DFT results

- slab model of the orthorhombic Pca21 Hf<sub>0.5</sub>Zr<sub>0.5</sub>O<sub>2</sub> (111) surface (free-standing, 5 cation layers), polar axis c, Hf and Zr in alternate planes, with 3 H2O taken up on each face and 1 × (H⁺ taken off on the positive face and H⁺ added on the negative face) per 45 Å² cell: one-shot HSE06 on r2SCAN+rVV10 orbitals and geometries (remark: not checked against measurements; sensitive to the arrangement of H; the k-mesh can miss a band edge) ionisation energy E<sub>I</sub> on the P+ side 7.73 eV, IP on the negative side of the polarization 6.74 eV, electron affinity (positive polarization face) 2.05 eV, electron affinity of the negative polar surface 1.06 eV, calculated band gap (counting any surface states) 5.68 eV
- freestanding (100)-oriented cubic Fm-3m ZrO<sub>2</sub> thin film with a thickness of 2 cation layers, bare, held to its symmetry: HSE06 on r2SCAN+rVV10 geometries (remark: not checked against measurements; keeps its phase only while its symmetry is held; the k-mesh can miss a band edge) average ionization potential of the two surfaces 8.02 eV, χ (mean of both faces) 5.65 eV, calculated band gap (counting any surface states) 2.36 eV